DFT results

interstitial H near the interface of amorphous SiO2 on amorphous InGaZnO4, 0.6 Å into the amorphous InGaZnO4 from interface 2, bonded to 1 O at charge +1, bonded to 1 O at charge -1; HSE (remark: one site in one model; shallow levels aren't counted; its depth differs with its charge); stable charge across the gap of amorphous InGaZnO4 1 e